Calculated properties

formula & space group & theory & formation enthalpy [eV atom⁻¹] & expt. \\
\hline
Zn9B2N8 & P2_13, No. 198 & r²SCAN & -0.1 & - \\
ordered Ge0.125Si0.875C & R3m, No. 160 & r²SCAN & -0.1 & - \\
RbTlGaAlS4 & C2/c & r²SCAN & -1.2 & - \\
VTiO4 & I4_1md, No. 109 & r2SCAN+U & -2.9 & - \\
CdCu2GeO4 & C2/c, No. 15 & r²SCAN & -1.2 & - \\
CrOCl & Pmmn & r²SCAN & -2.0 & formation enthalpy = -139 kcal/mol, or -2.01 eV/atom \\
TiAl3-type Pt3Ta & - & r²SCAN & -0.8 & - \\
AlMn9 & P4/mmm, No. 123 & r²SCAN & -0.1 & - \\